[r2SCAN+rVV10] CaMg (Pm-3m): cell volume per atom = 31.1 Å³ per atom
[optB86b-vdW] Al5N2As2Sb (R3m) (remark: doubtful: it includes the strain energy of another functional's geometry): heat of formation = -0.37 eV/atom
[HSE06] Cs2RbMg3H9 (R-3m), -1% uniaxial strain along [11-20]: c = 22.22 Å, mass per unit volume = 2.985 g/cm^3, mean NN distance = 2.212 Å, shortest Rb–neighbor distance in the first coordination shell = 3.045 Å, d_max from Rb to its first coordination shell = 3.169 Å, avg. transverse strain εT = 0.171 %
[HSEsol] LaYPtCu (Amm2): calculated VBM–CBM gap = 0.00 eV
[r2SCAN] K2LiScI2Br4 (I4/m): mass per unit volume = 3.632 g/cm^3, mean NN distance = 2.886 Å, lattice constant a = 7.352 Å, c = 11.90 Å, average nearest-neighbor distance around Br (CN = 2) = 2.687 Å, average nearest-neighbor distance around I (CN = 2) = 2.975 Å
[AM05] K2CaGe2S4 (C2/m): cell volume per atom = 24.8 Å³ per atom
[TM] Y2ZnNi3 (R-3m): calculated VBM–CBM gap = 0.00 eV
[PET-MAD-S 1.6 (machine-learned potential)] Ga2AsSb (Pmm2): heat of formation = -0.32 eV/atom
[r2SCAN] KAgO2 (C2/c), +0.5% biaxial strain in the (001) plane: lattice constant a = 6.786 Å, cell length b = 8.556 Å, c = 5.793 Å, mass per unit volume = 3.749 g/cm^3, mean NN distance = 2.175 Å, shortest K–neighbor distance in the first coordination shell = 2.694 Å
[optPBE-vdW] Cr2Pt (Fd-3m): lowest q = 0 optical phonon frequency ν_opt (minus sign if imaginary) = 109.1 cm⁻¹
[PBEsol] LaCuP (I41md) (remark: without LO-TO splitting): highest Γ-point phonon frequency = 316 cm⁻¹
[HSE06] TiCoGe2Si2 (R3m): calculated VBM–CBM gap = 0.00 eV